compound  symmetry  system  theory  remark  result
the reaction Rh(C2H4)2(Cp)* → Rh(C2H4)2* + (Cp)* on Rh(100)  -  -  rev-vdW-DF2  this method missed its lab check; the barrier may be too low, as DFT didn't follow the whole path  transition-state level on the energy profile, with the gas-phase reactant as zero -3.20 eV
As on Ga's site near the interface of Al2O3 on In0.5Ga0.5As(110)  -  9.1 Å into the In0.5Ga0.5As from interface 2, the lower (110) face of In0.5Ga0.5As against Al2O3, at a site bonded to 4 As  r2SCAN  one site in one model; the same calculation in HSE06 missed its lab check  defect effective U parameter centered on charge state +1 0.36 eV; defect effective U parameter centered on charge state 0 0.95 eV
OH-terminated anatase TiO2(001) (4.7 terminal OH nm⁻²)  -  C atom (in C11H18OTi; bonded to 3 H and O) of the adsorbed product of the step O-H* + O-Ti(C5Me5)(OMe)2* → (O)2Ti(C5Me5)(OMe)* + MeOH (earlier: Ti(C5Me5)(OMe)3 binds at O-H and loses OMe as MeOH), coverage = 0.78/nm2  PBEsol ΔSCF on r2SCAN+rVV10 geometries  its lab check passed, but had no case like this; the real surface's full reconstruction is left out; the product may have lower forms  binding energy E_b of the carbon 1s level with respect to the vacuum level of the surface without adsorbates (calibrated to one measured line) 291.71 eV
indium zinc oxide (amorphous, 1 In per 2 Zn)  -  48 Zn atoms, non-defective cell, melt-quench realization 5  r2SCAN with semicore states  such values missed their lab check; a learned potential made the glass  average magnitude of the ⁶⁷Zn quadrupole coupling constant C_Q over all Zn atoms 20.0 MHz; average absolute ⁶⁷Zn NQCC (C_Q) across the 42 sites bonded to 4 O atoms 20.2 MHz; average absolute ⁶⁷Zn NQCC (C_Q) across the 6 sites bonded to 5 O atoms 18.7 MHz
w-aluminium nitride  -  Cr on the Al site, charge +1, spin 1, about C3v symmetry, nucleus: N with 1 Cr at 1.86 Å and 3 Al at 1.93 to 1.94 Å, 1.86 Å from the atom with the most spin, mean of 3 alike  HSE06  -  PAW-sphere p spin population of the atom -0.024 electrons
reactant-side complex in the gas-phase protolytic ligand exchange InF3 + CH3C(O)OH → In(CH3C(O)O)F2 + HF  -  S = 0  PW6B95-D3(BJ)//ωB97X-D3(BJ)  not checked against measurements  ΔH(298 K) relative to separated reactants -145.7 kJ/mol
monoclinic zirconium oxide  -  Ga on the Zr site paired with N on the O site, charge -1, spin 1/2, on the O site with 3 Zr at a mean 2.09 Å, about C1 symmetry, nucleus: O with 4 Zr at 2.13 to 2.30 Å, 3.06 Å from the atom with the most spin  HSE06  this charge is never the stable one  isotropic hyperfine interaction with the oxygen-17 nucleus -4.37 MHz; anisotropic ¹⁷O hyperfine coupling constant b (A∥ = a + 2b) -1.98 MHz; eQV_zz/h at the ¹⁷O nucleus -0.69 MHz; η_EFG 0.19; site spin magnetisation (Voronoi-cell integration) 0.012 electrons; local s-channel spin population (PAW-sphere projection) 0.001 electrons
cubic zirconium mononitride (ZrN)  Fm-3m  K diffusion via vacancies, Zr sublattice, paired with V_Zr, rich limits at the elemental references or the onset of spontaneous vacancy formation, other compounds not considered  optB86b-vdW on r2SCAN geometries  the same calculation in r2SCAN missed its lab check; diffusion in real samples may be far faster  Q with thermal equilibrium vacancies (Zr-rich limit) 6.96 eV; Q with thermal equilibrium vacancies (N-rich limit) 4.14 eV
O dangling bond (backed by one Si) with added H near the interface of SiO2 on 3C-SiC(001)  -  in the amorphous SiO2, 3.6 Å away from interface 1  HISS  one site in one model; a lower structure may be missing; the same calculation in HSE06 missed its lab check  passivation reaction energy (negative if exothermic) exchanging atoms with H2 molecules (Fermi level at mid-gap of 3C-SiC) -3.30 eV
C-type dysprosium(III) oxide  -  K interstitial, using elemental reference phases for the atomic chemical potentials  HSE06  a lower state may be missing; the guest's 4f shell is frozen; not checked against measurements  formation energy (E_F = E_g/2) 2.78 eV; most stable charge state with the Fermi level at midgap 1 e; defect formation energy at the valence band maximum (q = +1) 0.04 eV; defect formation energy at the valence band maximum (q = 0) 4.76 eV
wurtzite zinc(II) oxide  P63mc  Ru on the Zn site, charge 0, spin 2, about Cs symmetry, nucleus: Zn with 4 O at 1.96 to 1.97 Å, 3.15 Å from the atom with the most spin, mean of 2 alike  HSE06  the isotropic part lacks core polarization  ⁶⁷Zn HFC tensor eigenvalue of least magnitude -0.64 MHz; zinc-67 hyperfine interaction along the principal axis of intermediate coupling strength -0.87 MHz; ⁶⁷Zn A-tensor principal value (largest by magnitude) -1.42 MHz
amorphous Ga-Zn oxide (Ga:Zn = 5:1)  -  Ga atom (bonded to 4 O; 2.41 Å from the defect) at interstitial H (charge +1; as a hydroxyl; nearest metals Ga at 2.4 Å, Ga at 2.5 Å, Ga at 2.9 Å, Ga at 3.1 Å and Zn at 3.3 Å)  r2SCAN  not checked against measurements; a learned potential made the glass; without the cell's charged background, about 0.2 eV higher per unit of positive charge; with the core hole its sign may differ  Ga 1s BE shift (initial state only) vs. mean Ga BE of the defect-free film 0.55 eV; defect-induced initial-state shift in the Ga 1s binding energy of the same atom 0.29 eV
bare zinc-blende ZnS(110)  -  surface Zn atom (bonded to 3 S, and to N of the adsorbate; 0.2 Å below the adsorbate-free surface's top heavy atom) beside intact adsorbed aniline, coverage = 0.82/nm2  HSE06 ΔSCF on r2SCAN+rVV10 geometries  its lab check passed, but had no case like this; its calibration, in a metal, may not carry over  binding energy E_b of the zinc 2p3/2 level with respect to the vacuum level of the surface without adsorbates (calibrated to one measured line) 1027.16 eV
an O vacancy near the interface of amorphous La2O3 on amorphous HfO2  -  2.3 Å into the amorphous La2O3 from interface 1, at a site bonded to 4 La  TASK  one site in one model; includes a wider rearrangement of the stack; a lower structure may be missing; the same calculation in HSE06 missed its lab check  defect effective U parameter centered on charge state +1 -0.07 eV
a bilayer of α-In2Se3-type In2Te3 (fourfold side up) on α-In2Se3-type In2Te3 (fourfold side down) sliding from AbBcA BaCcB to AbBcA CbAaC stacking  -  sites lettered from the bottom, anions in capitals  rev-vdW-DF2  not checked against measurements; a layer's own planes slip at some shifts, so it may keep its form only by symmetry; sensitive to the choice of valence shells  interlayer cohesive energy 18.78 meV/Å²
the reaction SiF* → F* + Si* on Pt(111)  -  -  optB88-vdW//rev-vdW-DF2  the same calculation in rev-vdW-DF2 missed its lab check; the saddle has no imaginary mode on a rigid slab; the top lies below the separated reactants or products  activation barrier relative to the adsorbed reactant 2.37 eV